DFT results

r²SCAN+rVV10 run on bare Cu(111), surface Cu atom (bonded to 9 Cu, and to O of the adsorbate; 0.1 Å above the adsorbate-free surface's top heavy atom; one of 3 alike) beside adsorbed atomic O, coverage 1.14 per nm² finished: lower end of the Cu–Cu bond-length range = 2.47 angstrom, largest bonded Cu–Cu distance = 2.66 angstrom, surface–adsorbate Cu–O bond length = 1.87 angstrom